* cubic Rh6Ca2B(111) surface [Fm-3m, cubic], 4.7 Å film: DFT (LDA) density of states N(E) averaged over approximately E_F ± 0.2 eV 1.329 states/eV per atom